Simulation summary

substitutional Mn on Si sites at the Σ11 (113)[1-10] symmetric tilt grain boundary of fluorite-type NiSi2, Si-site substitution in the boundary plane, coverage one solute per 0.72 nm² by r2SCAN meta-GGA (remark: not checked against measurements) -> segregation energy E_seg (zero: solute substituting in bulk NiSi2, negative: bound) -0.43 eV